Computed values

HSE run on low quartz (SiO2), B on the Si site neighboring P on the Si site (B_{Si}–P_{Si}), net magnetization 1 μB (q = +1), 0 μB (q = 0), metastable geometry for q = 0 (remark: such barriers missed their lab check, and real ones can be far lower) finished: classical activation energy for hole capture at charge 0, from the CC diagram = 0.02 eV, Marcus-theory energy barrier to hole capture, initial charge 0 = 0.04 eV
RPBE//r²SCAN+rVV10 run on F-adsorbed Si(111) (θ = 5.2 F/nm², clean starting surface: 2×2 with adatoms and rest atoms), reaction F(g) → F(surface), 1.53 nm² slab cell (remark: r2SCAN+rVV10 missed its lab check on metals; a rebuilt layer, which a real surface needn't reach) finished: mean energy change of the reaction on going from zero to this coverage = -5.30 eV
optB86b-vdW on r²SCAN geometries run on TaN (tantalum nitride) [P-62m], vacancy-mediated In diffusion, substituting for Ta, as a complex with a vacant Ta site (remark: the same calculation in r2SCAN missed its lab check; may not be converged with the cell's size) finished: diffusion activation energy at constant vacancy concentration = 4.69 eV
rev-vdW-DF2 run on 1L MgCl2 on 1L GaS with parallel alignment and AbbA-CaB stacking order, site order bottom to top, uppercase = anion, coherently strained layers (remark: not checked against measurements) finished: VBM relative to the vacuum level above = -6.296 eV, CBM energy referenced to the top-surface vacuum level = -3.908 eV
r²SCAN run on cubic zinc-blende ZnO with Al substituted on 8.33% of the cation sites and 4.17% of the cation sites left vacant for charge compensation, fully relaxed, single Zn42Al4O48 SQS (remark: not checked against measurements) finished: energy relative to the wurtzite phase = 22.6 meV per formula unit
HISS run on hexagonal La2O3, Cr on the La site (Cr_{La}), net magnetization 4 μB (q = -1), 5 μB (q = -2), metastable geometry for q = -1 (remark: one charge is never the lowest (negative U); the spin is unsure; the host also self-traps holes; such values missed their lab check) finished: vertical emission energy for radiative capture of a hole by the defect in charge state -2 = 3.44 eV
r²SCAN+rVV10 run on bixbyite Y2O3(111) with 3.1 bridging OH nm⁻², after Br substitution of 0.5 OH nm⁻², 1.94 nm² slab cell finished: vacuum-level shift ΔE_vac from the unmodified surface, with the slab-interior potential as reference = 0.40 eV
HSE06-D3(BJ)//r²SCAN+rVV10 with a ωB97M-V cluster correction run on (110) surface of germanium with every outermost atom terminated by a single hydrogen atom, etch step H(g) → H (on the site's own Ge), with the surface's Ge-Ge parted (the first reaction of H• near the Ge-Ge chain bond of (*Ge)(*GeH)2GeH), A_cell = 1.36 nm² (remark: not checked against measurements) finished: E_rxn (product minus isolated reactants) = -1.02 eV
r²SCAN+rVV10 run on Ru(0001)-(2×2) with 0.25 ML of O in hcp sites, surface Ru atom (bonded to 9 Ru, and to N of the adsorbate; 1.1 Å below the adsorbate-free surface's top heavy atom) beside intact adsorbed HNEtMe, 0.99 nm⁻² coverage finished: smallest bonded Ru–Ru distance = 2.61 Å, maximum bond distance r_max(Ru–Ru) = 2.73 Å, d(Ru–N_ads) = 2.28 Å
ωB97M-V/SMD//B3LYP-D4 run on first saddle point for oxidation of the Si-Si bond of Si(OH)3-SiH2SiH3, a cluster model of silicon, by the HO2⁻ anion in water, 3 further explicit waters, etchant at 1 mol/L, multistep oxidation; at this point: Si-O forms finished: Si–Si(leaving group) Wiberg bond index = 0.87, charge of the central Si in Knizia's intrinsic atomic orbital scheme = 1.53 e, net atomic charge of the leaving Si from IAO population analysis = 0.11 e, Wiberg bond index of the forming Si–O bond = 0.20
r²SCAN ΔSCF on r²SCAN+rVV10 geometries run on bare a-Al2O3, surface Al atom (bonded to 5 O, and to F of the adsorbate; 0.9 Å below the adsorbate-free surface's top heavy atom) beside intact adsorbed WF6, 0.90 nm⁻² coverage (remark: its lab check passed, but had no case like this; one small patch, and a learned potential made the glass; partly dissociated, with a bond stretched by over 18%; at best metastable, as a reacted form is lower) finished: E_B(Al 2p3/2) − E_B(substrate Al 2p3/2) = 0.34 eV, Al 2p3/2 XPS shift due to initial-state effects, measured from the substrate's own peak = 0.19 eV, ΔBE_final(Al 2p3/2) vs. substrate peak = 0.15 eV
r²SCAN run on a-InGaZnO (In:Ga:Zn = 4:1:1), O atom (bonded to 4 In at 2.15 to 2.28 Å), quenched, defect-free, sample ID 5 (remark: such values missed their lab check; a learned potential made the glass) finished: electric quadrupole coupling constant C_Q of the O-17 nucleus = 1.99 MHz, quadrupole asymmetry parameter η = 0.52
PBEsol on r²SCAN geometries run on Mo2C (molybdenum carbide) [Pbcn], vacancy-mediated Re diffusion, on the Mo site, paired with a V_Mo, axes a < c < b (remark: not checked against measurements; activation energies built on it missed their lab check) finished: migration barrier within the (010) plane = 2.90 eV, upper bound on the migration barrier for three-dimensional diffusion = 3.32 eV, highest saddle-point energy for solute jumps, relative to the most stable solute–vacancy pair = 2.90 eV
harmonic transition-state theory on rev-vdW-DF2 run on CH3CH(CH2)CH3 ligand loss, Al(CH3CH(CH2)CH3)2(C5H4Et)(ads) → Al(CH3CH(CH2)CH3)(C5H4Et)(ads) + CH3CH(CH2)CH3(ads), on the Al-terminated RuAl(100) surface (remark: this method missed its lab check on barriers; an adsorbate's ring lies on the surface, and has nearly left its metal) finished: log10 of the rate constant of the forward reaction in s⁻¹ at 200 °C = 6.7, log10 of the rate constant of the forward reaction in s⁻¹ at 300 °C = 7.5, log10 of the rate constant of the forward reaction in s⁻¹ at 400 °C = 8.1
LAK on r²SCAN geometries run on a-InGaZnO (In:Ga:Zn = 1:2:1), Zn atom (bonded to 4 O and 1 H; to 4 O without the defect; 1.90 Å from the defect) at an O vacancy holding two H (charge +2; as one H on metal and a hydroxyl; the missing O was bonded to 2 Ga and 1 Zn; nearest metals Ga at 1.7 Å, Zn at 2.1 Å, Ga at 2.9 Å, Ga at 3.1 Å and Zn at 3.3 Å) (remark: such values missed their lab check; a learned potential made the glass; includes a lasting rearrangement of the glass) finished: ⁶⁷Zn quadrupolar coupling constant C_Q = -23.5 MHz
r²SCAN run on Zn4SeS3 [P-43m], Ta interstitial defect (Ta_{i}), chemically ordered alloy (remark: the spin is unsure; a lower state may be missing) finished: no. of unpaired electrons for defect charge +5 = 0.0, no. of unpaired electrons for defect charge +3 = 2, no. of unpaired electrons for defect charge +2 = 3, no. of unpaired electrons for defect charge +1 = 2, no. of unpaired electrons for defect charge -1 = 0.0, Ta local moment for q = +3 (PAW sphere) = 1.21 μ_B